First-principles data

PBE gives MgZn7O8 [P3m1] a lattice parameter a of 3.284 Å and a length of lattice vector c of 21.09 Å.